First-principles data

1. amorphous In-Ga oxide (In:Ga = 2:1), O atom (bonded to 3 In and 1 Ga at 1.85 to 2.57 Å), defect-free, quenched sample 5: HSE06 on r2SCAN geometries (remark: such values missed their lab check; a learned potential made the glass) ¹⁷O quadrupole coupling constant (C_Q) -2.37 MHz
2. amorphous In-Ga-Zn oxide (In:Ga:Zn = 2:1:2), O atom (bonded to 1 In and 2 Zn at 1.89 to 2.05 Å), defect-free, quenched sample 5: r²SCAN (remark: such values missed their lab check; a learned potential made the glass) ¹⁷O quadrupole coupling constant (C_Q) 5.90 MHz, asymmetry ηQ of the quadrupole coupling tensor 0.34
3. amorphous In-Ga-Zn oxide (In:Ga:Zn = 1:1:2), O atom (bonded to 2 Ga and 1 Zn; 2.79 Å from the defect) at an O vacancy (charge +2; the missing O was bonded to 2 In and 1 Ga; nearest metals In at 2.3 Å, In at 2.3 Å, Ga at 3.2 Å, Ga at 3.3 Å and Ga at 3.3 Å): LAK on r2SCAN geometries (remark: such values missed their lab check; a learned potential made the glass; includes a lasting rearrangement of the glass) ¹⁷O quadrupole coupling constant (C_Q) 5.05 MHz
4. amorphous oxide with a metal composition of In:Ga:Zn = 3:1:1, O atom (bonded to 2 In and 1 Ga; 3.18 Å from the defect) at an O vacancy (charge +2; the missing O was bonded to 4 In; nearest metals In at 2.2 Å, In at 2.6 Å, In at 2.7 Å, In at 3.1 Å and In at 3.6 Å): LAK on r2SCAN geometries (remark: such values missed their lab check; a learned potential made the glass) ¹⁷O quadrupole coupling constant (C_Q) 4.74 MHz
5. amorphous In-Ga oxide (In:Ga = 3:1), O atom (bonded to 4 In; 3.04 Å from the defect) at an O vacancy holding one H (charge +1; as H on metal; the missing O was bonded to 4 In; nearest metals In at 1.9 Å, In at 2.3 Å, In at 2.6 Å, In at 2.8 Å and In at 3.3 Å): HSE06 on r2SCAN geometries (remark: such values missed their lab check; a learned potential made the glass) ¹⁷O quadrupole coupling constant (C_Q) 2.60 MHz
6. amorphous indium-gallium oxide (1:5 In:Ga), O atom (bonded to 3 Ga at 1.85 to 2.04 Å), defect-free, quenched sample 5: HSE06 on r2SCAN geometries (remark: such values missed their lab check; a learned potential made the glass) ¹⁷O quadrupole coupling constant (C_Q) 5.85 MHz
7. amorphous indium-zinc oxide (2:1 In:Zn), O atom (bonded to 2 In and 2 Zn; 3.94 Å from the defect) at interstitial H (charge +1; as a hydroxyl; nearest metals In at 2.5 Å, In at 2.6 Å, Zn at 2.7 Å, In at 2.8 Å and Zn at 2.9 Å): r²SCAN (remark: such values missed their lab check; a learned potential made the glass; the sign means little, as η is near 1) ¹⁷O quadrupole coupling constant (C_Q) -2.01 MHz, asymmetry ηQ of the quadrupole coupling tensor 0.92
8. amorphous indium-zinc oxide (1:5 In:Zn), O atom (bonded to 4 Zn; 2.62 Å from the defect) at interstitial H (charge -1; as H on metal; nearest metals Zn at 1.6 Å, Zn at 1.6 Å, Zn at 2.6 Å, Zn at 2.7 Å and Zn at 2.9 Å): LAK on r2SCAN geometries (remark: such values missed their lab check; a learned potential made the glass; the structure isn't a minimum in HSE06; usually not the lowest form at this charge; includes a lasting rearrangement of the glass) ¹⁷O quadrupole coupling constant (C_Q) 2.57 MHz